compound  symmetry  system  method  remark  result
Pb3SnTe4  Pm-3m, no. 221  -  r2SCAN+SOC  The undoped crystal's own electrons and holes change the coefficient by 10 μV/K or more up to 10¹⁹ per cm³ at 300 K, up to 10²⁰ at 600 K and up to 10²⁰ at 900 K, and the second set's often at heavier doping and lower temperature too. Those values, of which some even have their sign reversed, hang on the overlap, and on giving electrons and holes the same relaxation time. r2SCAN can close a real gap. HSE06 gives these bands no gap  intrinsic Seebeck coefficient at room temperature 2 uV/K; intrinsic Seebeck coefficient at 600 K -31 uV/K; intrinsic Seebeck coefficient at 900 K -26 uV/K
Pr5As2O10Cl  C2/m, no. 12  -  r2SCAN meta-GGA  has imaginary modes  largest imaginary phonon frequency -22 1/cm; phonon cutoff frequency 762 1/cm; zone-center wavenumber ν_LO of the highest longitudinal mode 762 1/cm
AgTeS2  Pmn21, no. 31  -  r2SCAN+rVV10  has imaginary modes  largest imaginary phonon frequency -77 1/cm; phonon cutoff frequency 386 1/cm
P2Se3  P21/c  -  HSE06 hybrid DFT  -  high-frequency dielectric constant 7.16; refractive index n 2.68; linear birefringence 0.675; below-bandgap Fresnel reflectance 0.208; electronic polarizability α_e 20.3 Å³ per formula unit
In2TeS5  P1, no. 1  p-type carriers  r2SCAN+SOC  -  600 K Seebeck coefficient when doped to 1e+18 carriers per cubic centimeter 773 uV/K; 600 K Seebeck coefficient when doped to 1e+19 carriers per cubic centimeter 575 uV/K; 600 K Seebeck coefficient when doped to 1e+20 carriers per cubic centimeter 376 uV/K; 600 K Seebeck coefficient when doped to 1e+21 carriers per cubic centimeter 178 uV/K
Ba3SrTi4O12  I4mm, no. 107  -  r2SCAN meta-GGA  -  B_0 121 GPa
B1 strontium monotelluride  -  electron transport  r2SCAN+SOC  -  600 K Seebeck coefficient when doped to 1e+18 carriers per cubic centimeter -572 uV/K; 600 K Seebeck coefficient when doped to 1e+19 carriers per cubic centimeter -375 uV/K; 600 K Seebeck coefficient when doped to 1e+20 carriers per cubic centimeter -187 uV/K; 600 K Seebeck coefficient when doped to 1e+21 carriers per cubic centimeter -56 uV/K
SrBiFeTiO6  R3  at 300 K  r2SCAN+U  -  cubic anharmonic force as a percentage of the harmonic force at classical thermal displacements 15; four-phonon scattering as a percentage of all scattering of heat-carrying phonons 15; percentage contribution of tunneling to thermal conductivity 19
BaAgScSe3  Cmcm  -  r2SCAN+rVV10  -  rms displacement of Sc along the a axis at 298 K 0.101 Å; root mean square displacement (RMSD) of Sc along the crystallographic b axis at 298 K 0.108 Å; u_rms,∥c(Sc, 298 K) 0.099 Å; rms displacement of Se along the a axis at 298 K 0.100 Å; root mean square displacement (RMSD) of Se along the crystallographic b axis at 298 K 0.101 Å; u_rms,∥c(Se, 298 K) 0.097 Å
Cu2MnGaS4  I-42m  at 300 K  r2SCAN meta-GGA  metallic, and in good metals electrons carry most of the heat; the lattice part leaves out scattering by electrons, so may be too high  lattice thermal conductivity (k_L) 12 W/m-K; lattice thermal conductivity κ_pure of isotopically pure material 12 W/m-K; lattice thermal conductivity at a grain size of 100 nm 5.1 W/m-K; lattice contribution to the thermal diffusivity 6.1 mm²/s; constant-volume heat capacity 1.99 MJ/(m³ K); C_v-weighted anharmonic phonon linewidth as % of frequency 2.2
Ba2AgAs  Fm-3m, no. 225  -  r2SCAN+rVV10  without LO-TO splitting  top zone-centre optical mode 102 1/cm
ZnTiAs2O6  Cm  -  HSE06 hybrid DFT  -  high-frequency dielectric constant 3.93; refractive index n 1.98; linear birefringence 0.195; below-bandgap Fresnel reflectance 0.109; electronic polarizability α_e 16.1 Å³ per formula unit